First-principles data

compound  symmetry  case  theory  remark  result  expt.
cubic RuTe2  -  neutral V_Ru defect, 24-atom cell, Te-rich growth conditions  r²SCAN  -  formation energy 1.3 eV  -
BiSbScFeO6  R3, #146  -  LDA  -  volume 13 Å³ per atom  -
FeTi2S4  C2/m, #12  -  LDA  -  shortest distance between two atoms 2.231 Å  -
TiO2  P6222, #180  (11-20) slab, 12.4 Å thin film  r²SCAN  -  mean distance to the nearest neighbour 1.816 Å; distance between the film's outermost nuclei 10.24 Å; shortest distance between two atoms 1.805 Å  -
RuIrO4  Cmmm  (010) surface, 9.5 Å film  r²SCAN  -  mean distance to the nearest neighbour 1.944 Å; distance between the film's outermost nuclei 8.783 Å; shortest distance between two atoms 1.878 Å  -
WIrO4  Cmmm, #65  (1 0 0) slab, 13.2 Å thin film  BLYP  -  work function 5.4 eV  -
FeNiB  Fmmm, #69  -  LAK  -  calculated band gap 0.0 eV  -
loellingite FeAs2  -  (0 1 0) slab, 18.0 Å thin film  GGA-PBEsol  -  work function 5.0 eV  -
BiTeI  P3m1, #156  free-standing 2D crystal, 2 monolayers  HSEsol  doubtful  ionization potential 5.5 eV  -
PtPdGeSi  Pmc21, #26  (0 1 0) slab, 18.5 Å thin film  LDA  -  work function 5.0 eV  -
GeSi3  R3m  (11-20) surface, 9.7 Å film, hydrogen-capped  GGA-PBEsol  -  surface energy relative to the bulk and H2 molecules 0.220 J/m²  -
rock-salt AgBr  -  -  r²SCAN  -  mean electronic relative permittivity 5.224; long-wavelength refractive index (mean over directions) 2.286; birefringence (extraordinary less ordinary index) 0.000  electronic permittivity = 4.6 (table mostly at 300 K), refractive index = 2.179 (long-wavelength limit, n infinity)
CrTaSe4  P-6m2, #187  vanadium incorporated on the tantalum sublattice, 1 out of 4  GGA-PBE  -  density of states within about 0.4 eV of the Fermi level 0.469 states/eV per atom; net spin moment of the cell 0.000 μB; largest spin moment on one atom 0.000 μB  -
TaGeSi  P3212, #153  (0001) slab, 11.1 Å thin film  GGA-PBE  -  density of states within about 0.2 eV of the Fermi level 0.678 states/eV per atom  -
NaTl  Pm-3m, #221  (1 1 0) slab, 8.1 Å thin film  vdW-DF2  -  calculated band gap 0.0 eV  -
SnSSe  Imma, #74  (1 1 0) slab, 10.6 Å thin film  HSE06@PBE  -  ionization potential 6.4 eV  -